We ran ωB97M-V/SMD//B3LYP-D4 on Ge-O bond breaking by H2O2(aq), without O-O scission, in GeO2 modeled as a GeCl(OH)2-OGeH3 cluster (3 extra explicit H2O, [etchant] = 1 M, associative pathway) (remark: this method missed its lab check) and found that its electronic energy ΔE of the product complex referenced to the free reactants is -19.2 kJ mol⁻¹. We ran r2SCAN+rVV10 on the reaction HfCp(NMe2)3 → C11H22HfN3* + H* (by C-H scission; HfCp(NMe2)3 = (cyclopentadienyl)tris(dimethylamido)hafnium) at a full inhibitor layer of CF3COOH (bound by CF3COOH → C2O2F3* + ½ H2; 6.3 per nm²), less one molecule per cell, on bare Ru(0001) (1.57 nm² cell) and found that its r‡(C–H) for the reacting atoms is 1.55 Å, its r‡(H–Ru) for the reacting atoms is 3.15 Å and its r‡(C–Ru) for the reacting atoms is 3.26 Å. When the N-H pair (N_{O}–H_{i}) in InGaZnO4 [P2/m] (Ga and Zn ordered in rows, charge 0, on the O site with 2 Ga at 1.90 Å and 2 Zn at 1.99 to 2.34 Å, atom: Zn with 4 O at 1.95 to 2.29 Å and 1 N at 2.01 Å, 2.0 Å from the defect) is calculated with r2SCAN ΔSCF (remark: such values missed their lab check, which had only other elements), the Zn 2p binding energy shift with respect to the pristine bulk is -0.09 eV, the initial-state contribution to the Zn 2p core-level shift relative to the perfect crystal is 0.05 eV and the screening contribution to the Zn 2p binding-energy shift with respect to the pristine crystal is -0.14 eV. We ran r2SCAN+rVV10 on the reaction Ga(CH3)3(g) → Ga(CH3)2* + CH3* (dissociative adsorption; Ga(CH3)2 goes to the N rest atom and CH3 to the Al adatom) at an adatom and the nearest rest atom (bare Al and bare N) on Al-adatom-stabilized clean AlN(000-1)-(2×2) surface (surface cell area 1.00 nm²) (remark: not checked against measurements) and found that its energy of adsorption before reaction, with negative values for bound states is -2.92 eV and its overall reaction energy, from the separated reactants to the product is -3.53 eV. When the gas-phase ion-pair dissociation e⁻ + SiHBrI → SiBrI⁺ + H⁻ + e⁻ is calculated with PBE0-D3(BJ)//ωB97X-D3(BJ) (remark: not checked against measurements), the thermochemical threshold E_th(0 K) is 10.35 eV. We ran r2SCAN on r2SCAN+rVV10 geometries on a Ta atom (in Cl4Ta; bonded to 4 Cl, and to 2 O of the surface) of the adsorbed product of the step O-H* + TaCl5 → O-TaCl4* + HCl on α-cristobalite SiO2(101) slab with single (Q3) silanols at a coverage of 4.9 nm⁻² (0.61 nm⁻² coverage) (remark: the product may have lower forms) and found that its Ta Bader charge (ground state) is 2.66 e, its q_Bader(Ta) with the core hole (hole charge included) is 2.40 e and its Bader electrons gained by the adsorbate upon core-hole creation (overestimates the charge transfer) is 0.35. We ran r2SCAN+rVV10 on trimethyl(pyrrolidino)silane adsorbed on bare α-MoO3(010) (coverage 0.77 per nm², reacted: its Si on 1 O, rearranged, and in the adsorbate 1 Si-C bond opened and 1 C-N bond formed) (remark: not checked against measurements; electrons probably enter the slab's conduction band, so it's sensitive to the cell and method; other products may be lower) and found that its reactive adsorption energy relative to the gas-phase molecule (negative = exothermic) is -2.46 eV. We ran transition-state theory on r2SCAN+rVV10 on the reaction OH* + Hhfac → hfac* + H2O (Hhfac = hexafluoroacetylacetone (enol)) on OH-terminated amorphous HfO2 (6.7 OH nm⁻²) (supercell area 1.19 nm², p_gas = 10 Pa) (remark: not checked against measurements; one patch of a glass that a learned potential made; other bonds change too; with estimated vibrations) and found that its Arrhenius activation energy for product desorption into the gas phase at 250 °C is 1.85 eV, its base-10 logarithm of the Arrhenius A factor for release of the gaseous product from the surface, in s⁻¹, at 250 °C is 15.2 and its base-10 logarithm of the product desorption rate constant in s⁻¹ at 250 °C is -2.6. We ran ωB97M-V/SMD//B3LYP-D4 on the first transition state in the aqueous oxidation of the Si-H bond of SiHF2-H by H2O2 (3 further explicit waters, etchant at 1 mol/L, multistep oxidation; at this point: Si-O forms and H transfer) and found that its Si–H(leaving group) Wiberg bond index is 0.86, its IAO charge on the central Si atom is 1.46 e, its leaving H atom charge (IAO) is -0.23 e and its Wiberg bond order of the Si–O bond being formed is 0.35. When a shorted capacitor of polar (Pca21) HfO2 (111) between N-ended MoN(0001) electrodes (6 cation planes thick, NiAs-type MoN strained to fit the film, abrupt single-domain model, polarization counted from cubic fluorite) is calculated with RPBE on r2SCAN+rVV10 geometries (remark: the same calculation in r2SCAN+rVV10 missed its lab check; the electrode is strained by up to 5.9%; an electrode reconstructed; includes any change in the interface's bonding), the Δφ_Bn on switching P from pointing toward the electrode to pointing away from it is 0.20 eV. When one cesium atom on an unsupported hexagonal BN monolayer with a 21.8° tilt boundary of five- and seven-membered rings, with B-B bonds is calculated with RPBE on r2SCAN+rVV10 geometries (remark: the same calculation in r2SCAN+rVV10 missed its lab check), the E_sheet + E_free atom − E_sheet+atom at the most stable site is 0.19 eV, the ΔE_TS for atom permeation, referenced to the gas-phase atom is 8.99 eV, the ΔE at the most stable site, relative to an adatom on the defect-free sheet is -0.28 eV and the relative energy of the pass-through transition state (zero: adatom on pristine sheet) is 8.89 eV. We ran ωB97M-V/SMD//B3LYP-D4 on water attack on Si(GeH3)(SiH3)2–H (molecular model of SiGe) with Si–H bond scission in the aqueous phase (3 additional explicit water molecules, pure water, associative mechanism) (remark: this method missed its lab check) and found that its Gibbs free energy of the reactant complex relative to the separated reactants at 25 °C is 23.3 kJ mol⁻¹, its ΔG(INT) vs. separated reactants (adduct, 25 °C) is 116.0 kJ mol⁻¹, its G_rel of TS2 (Si-H scission, 2 H transfers, T = 25 °C, isolated reactants as zero) is 141.3 kJ mol⁻¹ and its relative Gibbs energy of the post-reaction complex (25 °C, separated reactants as zero) is -21.5 kJ mol⁻¹. We ran PBEsol ΔSCF on r2SCAN+rVV10 geometries on a surface F atom (bonded to Si; level with the adsorbate-free surface's top heavy atom) beside reacted GaMe3 (split into C2H6Ga (on Si) and CH3 (on Si)) on F/Si(100)-(2×1) (1 ML, one F per dimer atom) (0.85 nm⁻² coverage) (remark: its lab check passed, but had no case like this; other products may be lower) and found that its F 1s binding energy (referenced to the vacuum level of the adsorbate-free surface, calibrated to one measured line) is 692.74 eV. When TiPdGe [P-62m] (r²SCAN geometry) is calculated with PBEsol, the ⟨v_F⟩ is 2.10 ×10⁵ m/s. We ran optB88-vdW//r2SCAN+rVV10 on the reaction HfCp2Cl2 → C10H9Cl2Hf* + H* (by C-H scission; HfCp2Cl2 = dichlorobis(cyclopentadienyl)hafnium) at a full inhibitor layer of acetic acid (bound by AcOH → C2H3O2* + ½ H2; 7.4 per nm²), less one molecule per cell, on bare W(110) (1.48 nm² cell) (remark: not checked against measurements; from a constrained structure, not a true saddle) and found that its apparent activation energy relative to the separated reactants is 3.99 eV, its E_TS − E_IS, with the adsorbed state as initial state (IS) is 4.55 eV and its ΔE_TS = E_TS(with inhibitor) − E_TS(without inhibitor), best site on each surface is 5.53 eV. We ran r2SCAN on substitutional Ru on the N site in WN [Pm-3m] (remark: not checked against measurements) and found that its E_sol(Ru) vs. bulk Ru and N2 is 2.75 eV. When the C54 TiSi2 (113) twin boundary with interstitial boron (solute coverage 2.79 nm⁻², axes a < b < c) is calculated with LAK + Landauer transport (remark: the same calculation in r2SCAN missed its lab check on pure metals' clean boundaries; may not be converged), the Δγ_GB (specific resistance change from the clean GB) is 0.010 fΩ m², the specific resistance is 1.67 fΩ m², the mean electron reflection probability is 50.2 % and the Landauer conductance divided by cross-sectional area is 0.3009 ×10¹⁵ S/m². When La3Pd4Si4 [Immm] (r2SCAN-optimized geometry with lattice parameters a < b < c) is calculated with r2SCAN+SOC + Boltzmann transport with a constant relaxation time (remark: the same calculation in r2SCAN missed its lab check on Hall coefficients for a constant mean free path; so anisotropic that a polycrystal's value can lie far from the mean), the initial slope dρ_H/dB of the ordinary Hall resistivity for B ∥ a at 295 K (negative if electron-like) is 4.08 ×10⁻¹⁰ m³/C, the ordinary R_H at 295 K (H ∥ b, low-field limit, negative if electron-like) is 1.47 ×10⁻¹⁰ m³/C, the low-field ordinary R_H (295 K, H ∥ c) is -2.25 ×10⁻¹⁰ m³/C and the low-field ordinary Hall constant at 295 K, averaged over field directions (positive if hole-like) is 1.10 ×10⁻¹⁰ m³/C. When bcc Sr is calculated with r2SCAN, the a is 4.817 Å. Experimentally, it has a = 4.85 Å (γ, bcc, high-temperature phase, stable above 813 K). When a surface Si atom (bonded to 3 Co, and to N of the adsorbate; 0.2 Å above the adsorbate-free surface's top heavy atom) beside intact adsorbed Ta(NMe2)5 on bare CoSi2(111), ending in a Si-Co-Si trilayer (coverage 0.91 per nm²) is calculated with r2SCAN ΔSCF on r2SCAN+rVV10 geometries (remark: its lab check passed, but had no case like this; at best metastable, as a reacted form is lower), the Si 2p3/2 BE (vs. E_F, one-point calibration to experiment) is 99.31 eV, the Si 2p3/2 chemical shift referenced to the substrate's own Si 2p3/2 line is -0.08 eV, the initial-state contribution to the Si 2p3/2 core-level shift relative to the substrate peak is 0.08 eV and the final-state term of ΔE_B(Si 2p3/2) relative to the substrate peak is -0.16 eV. We ran r2SCAN on r2SCAN+rVV10 geometries on an N atom (in C7H13HfN2; bonded to 2 H and Hf; donating an H bond to N) of the adsorbed product of the step N-Hf(C5H5)(NMe2)2* + NH3 → N-Hf(C5H5)(NH2)(NMe2)* + HNMe2 (earlier: HfCp(NMe2)3 binds at N-H and loses NMe2 as HNMe2) on NH2- and NH-covered beta-phase Si3N4(0001) (6.0 and 6.0 per nm², respectively) (0.67 nm⁻² coverage) (remark: the product may have lower forms) and found that its N Bader charge (ground state) is -1.42 e, its q_Bader(N) with the core hole (hole charge included) is -1.30 e and its Bader electrons gained by the adsorbate upon core-hole creation (overestimates the charge transfer) is 0.17. When substitutional Cr on the In site in bixbyite In2O3 (indium site having 6 oxygen neighbours, mean distance 2.19 Å, excess of spin-up over spin-down worth 2 μB at charge +1 and 3 μB at charge 0, charge 0 relaxed to a metastable form) is calculated with r2SCAN (remark: the host also self-traps holes; from an extrapolated curve; such barriers missed their lab check, and real ones can be far lower), the classical thermal barrier for hole capture from the 1D configuration-coordinate model, starting charge state 0 is 0.05 eV and the nonradiative hole capture barrier in the Marcus approximation, charge state 0 before capture is 0.04 eV. We ran RPBE on substitutional Si on the Al site in Ru2Al3 [I4/mmm] (4e sublattice of Al) (remark: not checked against measurements) and found that its relative formation energy of Si (most stable site = 0) under extreme Ru-rich conditions, at which a native defect forms at no energy cost is 0.00 eV, its relative formation energy of Si (most stable site = 0) under extreme Al-rich conditions, at which a native defect forms at no energy cost is 0.00 eV and its relative formation energy of Si (most stable site = 0) at chemical potentials midway between the two limits is 0.00 eV. When wurtzite ZnO with 25% Li and 25% Ga on the cation sublattice (σ = 0, single SQS configuration, Zn24Li12Ga12O48) is calculated with r2SCAN+rVV10, the mean Born effective charge of oxygen at right angles to the c axis is -1.94 e and the mean Z*_zz of O (z ∥ c) is -2.01 e.